| Compound | Space group | Theory | Computed band gap [eV] |
|---|---|---|---|
| Ba2AsI | R-3m, no. 166 | DD-RSH-CAM with spin-orbit coupling | 2.20 |
| AuTeCl | P21/m, no. 11 | HSE06 hybrid DFT | 1.67 |